Simulation summary

| Formula | Case | Functional | Remark | C_Q (e²qQ/h) of ¹⁷O [MHz] |
|---|---|---|---|---|
| a-InGaZnO4 (cooling rate 270 K/ps) | O atom (bonded to 1 In and 3 Ga at 1.86 to 2.62 Å), pristine, quenched model 4 | LAK on r2SCAN geometries | such values missed their lab check; a learned potential made the glass; the sign means little, as η is near 1 | -3.26 |